Calculated properties

At the G0W0@ωB97X-D3(BJ)//ωB97X-D3(BJ) level, gaseous AlCl3(PH3) (name: trichloro(phosphine)aluminium) (remark: not checked against measurements) shows a binding energy of occupied level 2 (counted from the highest, with levels of like energy grouped) of 11.7 eV, a binding energy of occupied level 3 (counted from the highest, with levels of like energy grouped) of 12.0 eV, a binding energy of occupied level 4 (counted from the highest, with levels of like energy grouped) of 13.2 eV, a binding energy of occupied level 5 (counted from the highest, with levels of like energy grouped) of 13.4 eV, a binding energy of occupied level 6 (counted from the highest, with levels of like energy grouped) of 15.5 eV and a binding energy of occupied level 7 (counted from the highest, with levels of like energy grouped) of 15.9 eV.
At the G0W0@ωB97X-D3(BJ)//ωB97X-D3(BJ) level, gaseous AlH2(NiPr2) (name: (diisopropylamido)dihydridoaluminium) (remark: not checked against measurements) shows a binding energy of occupied level 2 (counted from the highest, with levels of like energy grouped) of 10.8 eV, a binding energy of occupied level 3 (counted from the highest, with levels of like energy grouped) of 11.2 eV, a binding energy of occupied level 4 (counted from the highest, with levels of like energy grouped) of 11.8 eV, a binding energy of occupied level 5 (counted from the highest, with levels of like energy grouped) of 12.1 eV, a binding energy of occupied level 6 (counted from the highest, with levels of like energy grouped) of 12.7 eV and a binding energy of occupied level 7 (counted from the highest, with levels of like energy grouped) of 13.7 eV.
At the G0W0@ωB97X-D3(BJ)//ωB97X-D3(BJ) level, gaseous Ga(O2CH)3 (name: tris(formato)gallium) (remark: not checked against measurements) shows a binding energy of occupied level 2 (counted from the highest, with levels of like energy grouped) of 12.2 eV, a binding energy of occupied level 3 (counted from the highest, with levels of like energy grouped) of 12.5 eV, a binding energy of occupied level 4 (counted from the highest, with levels of like energy grouped) of 12.8 eV, a binding energy of occupied level 5 (counted from the highest, with levels of like energy grouped) of 15.3 eV, a binding energy of occupied level 6 (counted from the highest, with levels of like energy grouped) of 15.6 eV and a binding energy of occupied level 7 (counted from the highest, with levels of like energy grouped) of 16.1 eV.
At the G0W0@ωB97X-D3(BJ)//ωB97X-D3(BJ) level, gaseous Mg(OMe)2 (name: dimethoxomagnesium) (remark: not checked against measurements) shows a binding energy of occupied level 2 (counted from the highest, with levels of like energy grouped) of 14.7 eV, a binding energy of occupied level 3 (counted from the highest, with levels of like energy grouped) of 14.9 eV, a binding energy of occupied level 4 (counted from the highest, with levels of like energy grouped) of 15.2 eV, a binding energy of occupied level 5 (counted from the highest, with levels of like energy grouped) of 21.5 eV and a binding energy of occupied level 6 (counted from the highest, with levels of like energy grouped) of 29.6 eV.
According to G0W0@ωB97X-D3(BJ)//ωB97X-D3(BJ), gaseous AlCp (name: (cyclopentadienyl)aluminium) (remark: not checked against measurements) has a binding energy of occupied level 2 (counted from the highest, with levels of like energy grouped) of 9.4 eV, a binding energy of occupied level 3 (counted from the highest, with levels of like energy grouped) of 13.4 eV, a binding energy of occupied level 4 (counted from the highest, with levels of like energy grouped) of 14.1 eV, a binding energy of occupied level 5 (counted from the highest, with levels of like energy grouped) of 14.5 eV, a binding energy of occupied level 6 (counted from the highest, with levels of like energy grouped) of 17.9 eV and a binding energy of occupied level 7 (counted from the highest, with levels of like energy grouped) of 18.3 eV.
At the G0W0@ωB97X-D3(BJ)//ωB97X-D3(BJ) level, gaseous InBr3(PMe3) (name: tribromo(trimethylphosphine)indium) (remark: not checked against measurements) shows a binding energy of occupied level 2 (counted from the highest, with levels of like energy grouped) of 10.0 eV, a binding energy of occupied level 3 (counted from the highest, with levels of like energy grouped) of 10.1 eV, a binding energy of occupied level 4 (counted from the highest, with levels of like energy grouped) of 11.3 eV, a binding energy of occupied level 5 (counted from the highest, with levels of like energy grouped) of 13.4 eV, a binding energy of occupied level 6 (counted from the highest, with levels of like energy grouped) of 14.0 eV and a binding energy of occupied level 7 (counted from the highest, with levels of like energy grouped) of 15.0 eV.
At the G0W0@ωB97X-D3(BJ)//ωB97X-D3(BJ) level, gaseous SnF3Cl (name: chlorotrifluorotin) (remark: not checked against measurements) shows a binding energy of occupied level 2 (counted from the highest, with levels of like energy grouped) of 14.8 eV, a binding energy of occupied level 3 (counted from the highest, with levels of like energy grouped) of 15.6 eV, a binding energy of occupied level 4 (counted from the highest, with levels of like energy grouped) of 16.5 eV, a binding energy of occupied level 5 (counted from the highest, with levels of like energy grouped) of 16.8 eV, a binding energy of occupied level 6 (counted from the highest, with levels of like energy grouped) of 19.2 eV and a binding energy of occupied level 7 (counted from the highest, with levels of like energy grouped) of 26.7 eV.
At the G0W0@ωB97X-D3(BJ)//ωB97X-D3(BJ) level, gaseous SnMe2(OMe)2 (name: dimethoxodimethyltin) (remark: not checked against measurements) shows a binding energy of occupied level 2 (counted from the highest, with levels of like energy grouped) of 10.3 eV, a binding energy of occupied level 3 (counted from the highest, with levels of like energy grouped) of 10.9 eV, a binding energy of occupied level 4 (counted from the highest, with levels of like energy grouped) of 11.2 eV, a binding energy of occupied level 5 (counted from the highest, with levels of like energy grouped) of 13.0 eV, a binding energy of occupied level 6 (counted from the highest, with levels of like energy grouped) of 14.3 eV and a binding energy of occupied level 7 (counted from the highest, with levels of like energy grouped) of 14.5 eV.
According to G0W0@ωB97X-D3(BJ)//ωB97X-D3(BJ), gaseous GaCl(OH)2 (name: chlorodihydroxogallium) (remark: not checked against measurements) has a binding energy of occupied level 2 (counted from the highest, with levels of like energy grouped) of 12.1 eV, a binding energy of occupied level 3 (counted from the highest, with levels of like energy grouped) of 12.5 eV, a binding energy of occupied level 4 (counted from the highest, with levels of like energy grouped) of 13.0 eV, a binding energy of occupied level 5 (counted from the highest, with levels of like energy grouped) of 13.5 eV, a binding energy of occupied level 6 (counted from the highest, with levels of like energy grouped) of 15.1 eV and a binding energy of occupied level 7 (counted from the highest, with levels of like energy grouped) of 16.4 eV.
According to G0W0@ωB97X-D3(BJ)//ωB97X-D3(BJ), gaseous Al(tBu)Cl2 (name: (tert-butyl)dichloroaluminium) (remark: not checked against measurements) has a binding energy of occupied level 2 (counted from the highest, with levels of like energy grouped) of 11.8 eV, a binding energy of occupied level 3 (counted from the highest, with levels of like energy grouped) of 12.1 eV, a binding energy of occupied level 4 (counted from the highest, with levels of like energy grouped) of 12.2 eV, a binding energy of occupied level 5 (counted from the highest, with levels of like energy grouped) of 12.5 eV, a binding energy of occupied level 6 (counted from the highest, with levels of like energy grouped) of 13.3 eV and a binding energy of occupied level 7 (counted from the highest, with levels of like energy grouped) of 13.5 eV.
At the G0W0@ωB97X-D3(BJ)//ωB97X-D3(BJ) level, gaseous InBr3(py) (name: tribromo(pyridine)indium) (remark: not checked against measurements) shows a binding energy of occupied level 2 (counted from the highest, with levels of like energy grouped) of 10.4 eV, a binding energy of occupied level 3 (counted from the highest, with levels of like energy grouped) of 11.0 eV, a binding energy of occupied level 4 (counted from the highest, with levels of like energy grouped) of 11.3 eV, a binding energy of occupied level 5 (counted from the highest, with levels of like energy grouped) of 12.0 eV, a binding energy of occupied level 6 (counted from the highest, with levels of like energy grouped) of 12.0 eV and a binding energy of occupied level 7 (counted from the highest, with levels of like energy grouped) of 14.0 eV.
According to G0W0@ωB97X-D3(BJ)//ωB97X-D3(BJ), gaseous GaMe2(SMe) (name: (methanethiolato)dimethylgallium) (remark: not checked against measurements) has a binding energy of occupied level 2 (counted from the highest, with levels of like energy grouped) of 9.7 eV, a binding energy of occupied level 3 (counted from the highest, with levels of like energy grouped) of 10.2 eV, a binding energy of occupied level 4 (counted from the highest, with levels of like energy grouped) of 12.2 eV, a binding energy of occupied level 5 (counted from the highest, with levels of like energy grouped) of 14.0 eV, a binding energy of occupied level 6 (counted from the highest, with levels of like energy grouped) of 14.9 eV and a binding energy of occupied level 7 (counted from the highest, with levels of like energy grouped) of 19.8 eV.
At the G0W0@ωB97X-D3(BJ)//ωB97X-D3(BJ) level, gaseous Mg(SH)2 (name: bis(sulfanyl)magnesium) (remark: not checked against measurements) shows a binding energy of occupied level 2 (counted from the highest, with levels of like energy grouped) of 10.4 eV, a binding energy of occupied level 3 (counted from the highest, with levels of like energy grouped) of 11.3 eV, a binding energy of occupied level 4 (counted from the highest, with levels of like energy grouped) of 13.8 eV and a binding energy of occupied level 5 (counted from the highest, with levels of like energy grouped) of 21.8 eV.
According to G0W0@ωB97X-D3(BJ)//ωB97X-D3(BJ), gaseous MgCp(NHMe) (name: (cyclopentadienyl)(methylamido)magnesium) (remark: not checked against measurements) has a binding energy of occupied level 2 (counted from the highest, with levels of like energy grouped) of 9.0 eV, a binding energy of occupied level 3 (counted from the highest, with levels of like energy grouped) of 11.0 eV, a binding energy of occupied level 4 (counted from the highest, with levels of like energy grouped) of 13.2 eV, a binding energy of occupied level 5 (counted from the highest, with levels of like energy grouped) of 13.8 eV, a binding energy of occupied level 6 (counted from the highest, with levels of like energy grouped) of 13.9 eV and a binding energy of occupied level 7 (counted from the highest, with levels of like energy grouped) of 15.0 eV.
At the G0W0@ωB97X-D3(BJ)//ωB97X-D3(BJ) level, gaseous LiI (name: lithium iodide) (remark: not checked against measurements) shows a binding energy of occupied level 2 (counted from the highest, with levels of like energy grouped) of 9.4 eV and a binding energy of occupied level 3 (counted from the highest, with levels of like energy grouped) of 19.1 eV.
According to G0W0@ωB97X-D3(BJ)//ωB97X-D3(BJ), gaseous SnHEt (name: ethylhydridotin) (remark: not checked against measurements) has a binding energy of occupied level 2 (counted from the highest, with levels of like energy grouped) of 10.0 eV, a binding energy of occupied level 3 (counted from the highest, with levels of like energy grouped) of 12.6 eV, a binding energy of occupied level 4 (counted from the highest, with levels of like energy grouped) of 12.9 eV, a binding energy of occupied level 5 (counted from the highest, with levels of like energy grouped) of 14.2 eV, a binding energy of occupied level 6 (counted from the highest, with levels of like energy grouped) of 15.2 eV and a binding energy of occupied level 7 (counted from the highest, with levels of like energy grouped) of 15.3 eV.